Calculated properties

[one-shot HSE06 on r²SCAN+rVV10 orbitals and geometries] a free-standing (110) film of 6 cation layers cut from anatase (I41/amd) TiO2, bare (remark: not checked against measurements; these methods wrongly put other TiO2 phases below rutile): energy relative to the bulk rutile (P42/mnm) phase = 522.9 meV per cation, energy of the crystal that it was cut from relative to the bulk rutile (P42/mnm) phase = -90.5 meV per cation